Calculated properties

Calculations on an O atom (bonded to 1 Ga and 3 Zn; 3.30 Å from the defect) at an O vacancy with one H 3.7 Å away (charge -1; as H on metal; the missing O was bonded to 2 Ga and 1 Zn; the metals nearest to the vacant site are Zn at 1.4 Å, In at 1.9 Å, Zn at 2.3 Å, Ga at 3.0 Å and Zn at 3.3 Å) in a-InGaZnO (In:Ga:Zn = 1:1:2) with HSE06 on r²SCAN geometries (remark: such values missed their lab check; a learned potential made the glass; metals trap two of the electrons, and in HSE06 such forms are almost never as stable as charge +1; the sign means little, as η is near 1) yield a quadrupole coupling C_Q of ¹⁷O of -2.95 MHz. Calculations on an O atom (bonded to 2 Ga and 1 Zn at 1.80 to 2.02 Å) in amorphous Ga-Zn oxide (Ga:Zn = 1:1) (defect-free, quenched sample 6) with r2SCAN (remark: such values missed their lab check; a learned potential made the glass; the sign means little, as η is near 1) yield a quadrupole coupling C_Q of ¹⁷O of 4.38 MHz and a field-gradient asymmetry η of 0.93. With r2SCAN, we obtain for an O atom (bonded to 3 Ga and 1 Zn at 1.85 to 2.40 Å) in non-crystalline Ga-Zn oxide of metal composition Ga:Zn = 5:1 (pristine structure from quench run 3) (remark: such values missed their lab check; a learned potential made the glass) a quadrupole coupling C_Q of ¹⁷O of 3.70 MHz and a field-gradient asymmetry η of 0.57. Calculations on an O atom (bonded to 3 In and 1 Zn at 1.91 to 2.22 Å) in a-InGaZnO (In:Ga:Zn = 2:1:3) (pristine structure from quench run 4) with r2SCAN (remark: such values missed their lab check; a learned potential made the glass) yield a quadrupole coupling C_Q of ¹⁷O of 1.89 MHz and a field-gradient asymmetry η of 0.42. With LAK on r²SCAN geometries, we obtain for an O atom (neighbours Ga at 1.91 Å (which has 4 O), Ga at 2.04 Å (5 O), In at 2.20 Å (6 O); 3.63 Å from the defect) at interstitial H (charge -1; as H on metal; nearest metals Ga at 1.7 Å, In at 2.1 Å, Ga at 2.5 Å, Ga at 3.1 Å and Ga at 3.4 Å) in amorphous In-Ga oxide (In:Ga = 1:2) (remark: such values missed their lab check; a learned potential made the glass; usually not the lowest form at this charge) a quadrupole coupling C_Q of ¹⁷O of 3.75 MHz and a field-gradient asymmetry η of 0.56. Calculations on an O atom (bonded to 1 In and 3 Zn; 3.84 Å from the defect) at an O vacancy (charge +2; the missing O was bonded to 1 In and 3 Zn; nearest metals In at 1.9 Å, Zn at 2.2 Å, Zn at 2.6 Å, Zn at 3.0 Å and Zn at 3.3 Å) in amorphous In-Zn oxide (In:Zn = 1:1) with r2SCAN (remark: such values missed their lab check; a learned potential made the glass; includes a lasting rearrangement of the glass; the sign means little, as η is near 1) yield a quadrupole coupling C_Q of ¹⁷O of 3.05 MHz and a field-gradient asymmetry η of 0.93. Calculations on an O atom (bonded to 3 In, 1 Ga and 1 Zn; 2.83 Å from the defect) at an O vacancy (charge +2; the missing O was bonded to 1 In, 1 Ga and 1 Zn; nearest metals In at 2.2 Å, Ga at 2.5 Å, Zn at 2.7 Å, Zn at 2.7 Å and In at 3.5 Å) in a-InGaZnO (In:Ga:Zn = 3:2:1) with LAK on r²SCAN geometries (remark: such values missed their lab check; a learned potential made the glass) yield a quadrupole coupling C_Q of ¹⁷O of -3.97 MHz. With r2SCAN, we obtain for an O atom (bonded to 3 In and 1 Zn; 3.34 Å from the defect) at interstitial H (charge -1; as a hydroxyl; nearest metals Zn at 2.4 Å, Zn at 2.4 Å, In at 2.6 Å, In at 2.7 Å and Zn at 2.7 Å) in amorphous In-Zn oxide (In:Zn = 1:2) (remark: such values missed their lab check; a learned potential made the glass; it may ionize in a larger cell; metals trap two of the electrons, and in HSE06 such forms are almost never as stable as charge +1; includes a lasting rearrangement of the glass) a quadrupole coupling C_Q of ¹⁷O of 2.01 MHz and a field-gradient asymmetry η of 0.78. Calculations on an O atom (bonded to 3 In and 1 Ga; 3.96 Å from the defect) at an O vacancy with one H 2.1 Å away (charge -1; as H on metal; the missing O was bonded to 3 In; the metals nearest to the vacant site are In at 1.8 Å, In at 2.1 Å, In at 2.5 Å, In at 3.7 Å and In at 3.7 Å) in amorphous In-Ga-Zn oxide (In:Ga:Zn = 3:1:2) with HSE06 on r²SCAN geometries (remark: such values missed their lab check; a learned potential made the glass; the structure isn't a minimum in HSE06; it may ionize in a larger cell; metals trap two of the electrons, and in HSE06 such forms are almost never as stable as charge +1) yield a quadrupole coupling C_Q of ¹⁷O of -2.23 MHz. With r2SCAN, we obtain for an O atom (bonded to 2 In and 1 Ga; 2.49 Å from the defect) at interstitial H (charge -1; as H on metal; nearest metals In at 1.7 Å, Ga at 2.6 Å, In at 2.8 Å, In at 3.0 Å and In at 3.4 Å) in non-crystalline In-Ga oxide of metal composition In:Ga = 2:1 (remark: such values missed their lab check; a learned potential made the glass; usually not the lowest form at this charge; includes a lasting rearrangement of the glass) a quadrupole coupling C_Q of ¹⁷O of 6.27 MHz and a field-gradient asymmetry η of 0.16. Calculations on an O atom (neighbours Zn at 2.02 Å (which has 3 O), Zn at 2.11 Å (4 O), In at 2.20 Å (5 O), In at 2.22 Å (5 O); 3.0 Å from the defect) at an O vacancy holding one H (charge +1; as H on metal; the missing O was bonded to 4 Zn; nearest metals Zn at 1.9 Å, Zn at 2.0 Å, Zn at 2.2 Å, Zn at 2.3 Å and Zn at 2.7 Å) in non-crystalline In-Zn oxide of metal composition In:Zn = 1:5 with LAK on r²SCAN geometries (remark: such values missed their lab check; a learned potential made the glass) yield a quadrupole coupling C_Q of ¹⁷O of 2.65 MHz and a field-gradient asymmetry η of 0.53. With HSE06 on r²SCAN geometries, we obtain for an O atom (bonded to 4 In; 3.81 Å from the defect) at interstitial H (charge +1; as a hydroxyl; nearest metals Zn at 2.4 Å, Zn at 2.6 Å, In at 2.7 Å, In at 2.9 Å and In at 2.9 Å) in amorphous In-Zn oxide (In:Zn = 2:1) (remark: such values missed their lab check; a learned potential made the glass) a quadrupole coupling C_Q of ¹⁷O of 3.02 MHz. Calculations on an O atom (neighbours Ga at 1.84 Å (which has 4 O), Ga at 1.87 Å (4 O), Ga at 1.88 Å (4 O); 2.55 Å from the defect) at an O vacancy (charge 0; the missing O was bonded to 3 Ga; nearest metals Ga at 1.4 Å, Ga at 1.7 Å, Ga at 2.4 Å, Ga at 3.5 Å and In at 3.6 Å) in amorphous In-Ga-Zn oxide (In:Ga:Zn = 1:4:1) with HSE06 on r²SCAN geometries (remark: such values missed their lab check; a learned potential made the glass) yield a quadrupole coupling C_Q of ¹⁷O of 5.71 MHz and a field-gradient asymmetry η of 0.28. Calculations on an O atom (bonded to 1 In and 2 Ga; 3.18 Å from the defect) at an O vacancy (charge +2; the missing O was bonded to 2 In and 1 Ga; nearest metals Ga at 2.1 Å, In at 2.5 Å, In at 2.7 Å, In at 3.1 Å and In at 3.2 Å) in amorphous In-Ga oxide (In:Ga = 3:1) with HSE06 on r²SCAN geometries (remark: such values missed their lab check; a learned potential made the glass) yield a quadrupole coupling C_Q of ¹⁷O of 5.61 MHz. Calculations on an O atom (neighbours Zn at 1.97 Å (which has 3 O), Zn at 1.99 Å (4 O), In at 2.12 Å (6 O), Zn at 2.15 Å (4 O); H at 2.24 Å; 2.04 Å from the defect) at an O vacancy with one H 4.2 Å away (charge -1; as H on metal; the missing O was bonded to 4 Zn; the metals nearest to the vacant site are Zn at 1.5 Å, Zn at 1.7 Å, In at 2.1 Å, Zn at 2.7 Å and Zn at 3.3 Å) in a-InGaZnO (In:Ga:Zn = 1:1:4) with LAK on r²SCAN geometries (remark: such values missed their lab check; a learned potential made the glass; it may ionize in a larger cell; metals trap two of the electrons, and in HSE06 such forms are almost never as stable as charge +1) yield a quadrupole coupling C_Q of ¹⁷O of 2.03 MHz and a field-gradient asymmetry η of 0.46. With HSE06 on r²SCAN geometries, we obtain for an O atom (bonded to 2 In and 2 Zn; 2.35 Å from the defect) at interstitial H (charge +1; as a hydroxyl; nearest metals In at 2.5 Å, In at 2.6 Å, In at 2.7 Å, Ga at 2.7 Å and Zn at 3.0 Å) in a-InGaZnO (In:Ga:Zn = 5:1:6) (remark: such values missed their lab check; a learned potential made the glass) a quadrupole coupling C_Q of ¹⁷O of 3.44 MHz.